Simulation summary

Within r²SCAN, Fe9Zn (P4/mmm) is found to have a shear modulus of 52 GPa and a Young's modulus of 142 GPa.
K8FeSb7S16 (C2, no. 5) was studied in r2SCAN+rVV10, where its shear modulus equals 9 GPa and its Young's modulus equals 23 GPa.
Within r²SCAN, HoPt8 (I4/mmm) is found to have a shear modulus of 78 GPa and a Young's modulus of 211 GPa.
Within r2SCAN+U, CuCrMo2O8 (P-1, no. 2) is found to have a shear modulus of 17 GPa and a Young's modulus of 40 GPa.
Within r2SCAN+rVV10, TiBrCl (R3m, no. 160) is found to have a shear modulus of 12 GPa and a Young's modulus of 29 GPa.
Within r²SCAN, full-Heusler Fe2TaAl (Fm-3m) is found to have a shear modulus of 162 GPa and a Young's modulus of 397 GPa.
Within r²SCAN, Ni2Cu5Sn4Sb4 (Cm, no. 8) is found to have a shear modulus of 39 GPa and a Young's modulus of 102 GPa.
Within LDA, TiPd3 (P63/mmc, no. 194) is found to have a shear modulus of 79 GPa and a Young's modulus of 213 GPa.
Within r²SCAN, Y3Sc2Al3O12 (Ia-3d) is found to have a shear modulus of 92 GPa and a Young's modulus of 234 GPa.
Ba4Ni2Ir3In (P2/m, no. 10) was studied in r²SCAN, where its shear modulus equals 12 GPa and its Young's modulus equals 31 GPa.
Within r²SCAN, Ru2GaGe (P4/mmm) is found to have a shear modulus of 88 GPa and a Young's modulus of 235 GPa.
Within r²SCAN, KLiGdF5 (P21/c) is found to have a shear modulus of 26 GPa and a Young's modulus of 66 GPa.
EuAg3MgIr3(SO4)8 (C2/m) was studied in r²SCAN, where its shear modulus equals 29 GPa and its Young's modulus equals 76 GPa.
Within r²SCAN, BaMn2Co4Ge2 (P4/mmm, no. 123) is found to have a shear modulus of 48 GPa and a Young's modulus of 120 GPa.
Within r²SCAN, Li4Ag5CuCd4In8Ga2S24 (P-4, no. 81) is found to have a shear modulus of 17 GPa and a Young's modulus of 47 GPa.
Within r²SCAN, Ac3MnSi5 (Fdd2, no. 43) is found to have a shear modulus of 42 GPa and a Young's modulus of 105 GPa.